Formula & Symmetry & Theory & Remark & Enthalpy of formation [eV per atom] \\
\hline
CaZnCu & P4/nmm, tetragonal & HSE06 & doubtful: it includes the strain energy of another functional's geometry & -0.14 \\
LiYSe2 & P4/mmm & TPSS & - & -1.74 \\
Ti4Al3Ag & I4/mmm & PET-OMAD-S (machine-learned potential) & - & -0.29 \\
Na$_{2}$Ag$_{2}$SeTe & P$\bar{6}$m2, hexagonal & r²SCAN+D3(BJ) & doubtful: it includes the strain energy of another functional's geometry & -0.64 \\
Sb$_{2}$S$_{2}$Te & R$\bar{3}$m, rhombohedral & r²SCAN+D4 & - & -0.18 \\
Al$_{5}$P$_{3}$AsSb & R3m, rhombohedral & r²SCAN & - & -0.58 \\
Sr2CdPbTe4 & P2/m & PET-OMAD-S (machine-learned potential) & - & -0.97 \\
AlScIn$_{2}$N$_{4}$ & P2/m, monoclinic & mBEEF & - & -0.64 \\
ZnCd$_{3}$Sb$_{8}$ & P1, triclinic & PET-OMat-S (machine-learned potential) & - & 0.01 \\
Cu$_{2}$CdGeS$_{3}$Se & Cm, monoclinic & BEEF-vdW & - & -0.43 \\
Li$_{2}$Be$_{2}$PAs & P$\bar{6}$m2, hexagonal & GGA-PBEsol & - & -0.48 \\
Mn$_{5}$Ge & P$\bar{3}$m1, trigonal & HSE06 & - & 0.14 \\
Cs$_{3}$TlF$_{4}$ & R3m, rhombohedral & PET-MAD-S 1.6 (machine-learned potential) & - & -2.65 \\
In$_{5}$As$_{4}$Sb & I$\bar{4}$m2, tetragonal & r²SCAN & - & -0.35 \\
TiMoNi & Fmmm & HSE06 & doubtful: it includes the strain energy of another functional's geometry & -0.09 \\
CdRh2Zn & Fm-3m & mBEEF & - & -0.13 \\
MgCdSe$_{2}$ & P$\bar{4}$m2, tetragonal & PET-OMat-S (machine-learned potential) & - & -0.94 \\
OsAsSb & Pmn2$_{1}$, orthorhombic & PET-OMat-S+D3(BJ) (machine-learned potential) & - & -0.14 \\
kutnahorite (CaMnC$_{2}$O$_{6}$) & - & GGA-PBEsol & - & -1.90 \\
Y$_{2}$MnRe$_{3}$Al$_{4}$C$_{2}$ & Fmmm, orthorhombic & r²SCAN+rVV10 & - & -0.33 \\
AlGaS$_{2}$Te & Cc, monoclinic & r²SCAN+D4 & - & -0.90 \\
C$_{4}$Ge$_{3}$Si$_{3}$ & Imm2, orthorhombic & r²SCAN+rVV10 & doubtful: it includes the strain energy of another functional's geometry & 0.44 \\
LaCd$_{2}$HgSi & I4mm, tetragonal & HSE06 & - & -0.41 \\
InGa$_{3}$As$_{2}$Bi$_{2}$ & Amm2, orthorhombic & GGA-PBEsol & - & -0.05 \\